First-principles data

Task: estimate the GGA-PBEsol result for Cl substituting for S (next to 1 Re and 2 W) in a sheet of TaWReS6 (1 in 30).
Answer: computed energy of the lowest unoccupied state relative to the highest occupied state 0.445 eV

Task: estimate the HSE result for a neutral Ga vacancy (next to 3 N) in Ga3N2P (P3m1) (24-atom cell).
Answer: electronic DOS in a window of about ±0.4 eV centered on the Fermi energy 0.257 states/eV per atom

Q: What does HSE give for Y2NiZn (P4/mmm)?
A: The electronic DOS in a window of about ±0.2 eV centered on the Fermi energy is 0.463 states/eV per atom and the mean Fermi velocity ⟨vF⟩ is 5.852 10⁵ m/s.

Task: estimate the r2SCAN+D3(BJ) result for ordered Si0.75Ge0.25SSe (P1).
Answer: formation energy -0.59 eV/atom

Q: What does WC give for a (110)-oriented film of MgYPdAu (about 12 Å thick, with Ag for the outermost Au)?
A: The electronic DOS in a window of about ±0.2 eV centered on the Fermi energy is 0.603 states/eV per atom.

Task: estimate the GGA-PBEsol result for Tl(Hg) in wurtz-stannite Cu2HgSiS4 (1 in 4) (remark: doubtful).
Answer: net μ_spin per cell 0.329 μ_B and largest on-site spin moment 0.049 μ_B

Q: What does r²SCAN give for V(Ca)^0 in ordered Ba1.5Ca0.5Mg (P4/mmm) (24-atom cell, from the pure elements)?
A: The E_form is 0.82 eV.

Task: estimate the HSE result for the Rb2Cu2HfTe4 (1 1 0) surface (C2/m) (11.9 Å film).
Answer: IP 4.64 eV

Task: estimate the rVV10 result for SnZnSeTe (P63mc).
Answer: harmonic average of the effective mass of holes over crystal directions 0.237 m_e, G_VRH 11.60 GPa, E_Hill 30.43 GPa, elastic stiffness constant C11 63.60 GPa and elastic stiffness constant C12 21.78 GPa

Task: estimate the r²SCAN result for the (100) surface of B3N2As (I-4m2) (5.7 Å film).
Answer: computed energy band gap 0.00 eV

Q: What does MS1 give for the YRh2As2 (1 0 0) surface (P4/nmm) (6.2 Å film)?
A: The electronic DOS in a window of about ±0.2 eV centered on the Fermi energy is 0.695 states/eV per atom.

Q: What does HSE give for Sn(Zr) (site 4 of 4) in Zr5Te6 (P-3m1) (1 in 15)?
A: The electronic DOS in a window of about ±0.4 eV centered on the Fermi energy is 0.440 states/eV per atom.

Task: estimate the r2SCAN+rVV10 result for V(Ni)^0 in HfNi4Au (F-43m) (24-atom cell, from the pure elements) (remark: doubtful: it includes the strain energy of another functional's geometry).
Answer: E_form 1.67 eV

Task: estimate the r2SCAN+D3(BJ) result for a sheet of Sn4GeSe10 (C2/m) (2 layers).
Answer: cleavage energy Ecl 0.31 J/m²

Q: What does r²SCAN give for the alpha2-Ti3Al (10-10) surface (14.8 Å film)?
A: The work function φ is 3.37 eV.

Q: What does r²SCAN give for the Cr5Al (1 0 1) surface (P4/mmm) (8.2 Å film) (remark: doubtful)?
A: The work function φ is 3.85 eV.

Task: estimate the AM05 result for a (001) film of Y2Pt6Al (about 12 Å thick (on the ordered crystal's own axes)).
Answer: electronic DOS in a window of about ±0.2 eV centered on the Fermi energy 0.444 states/eV per atom

Task: estimate the r2SCAN+rVV10 result for Zr2Sn3S7Se3 (Cm) (remark: doubtful: it includes the strain energy of another functional's geometry).
Answer: formation energy -1.01 eV/atom

Q: What does HSE give for SrPdAgGe2 (I-4m2)?
A: The electronic DOS in a window of about ±0.4 eV centered on the Fermi energy is 0.356 states/eV per atom.

Task: estimate the GGA-PBEsol result for USiSe (I4/mmm).
Answer: length of lattice vector a 3.851 Å and unit-cell edge length c 15.88 Å

Q: What does r2SCAN0 give for CsRb2Au3SbAs (Cm)?
A: The lowest photon energy hν with α ≥ 10 μm⁻¹ is 2.978 eV, the 589 nm reflectivity is 25.50 %, the n(589 nm) is 3.040, the absorption index k at 589 nm is 0.000, the n(193 nm) is 1.304 and the absorption index k at 193 nm is 1.639.

Q: What does GGA-PBEsol give for ordered Ga0.25Al0.75P0.5As0.5 (Amm2)?
A: The harmonic average of the effective mass of holes over crystal directions is 0.256 m_e, the G_VRH is 43.69 GPa, the E_Hill is 110.6 GPa, the Poisson's ratio (Voigt–Reuss–Hill average) is 0.266, the empirically predicted hardness HV is 6.597 GPa and the longitudinal sound speed in the polycrystalline material is 6.265 km/s.

Q: What does r²SCAN give for MgRuO4 (I41/a)?
A: The crystal density is 4.952 g/cm3, the average distance from each atom to its closest neighbor is 1.858 Å, the length of lattice vector a is 4.881 Å, the unit-cell edge length c is 10.66 Å and the Mg–neighbour distance averaged over the 8 closest atoms is 2.225 Å.

Task: estimate the r²SCAN result for ordered Sc0.5In0.5N (P3m1).
Answer: me* 0.22 m_e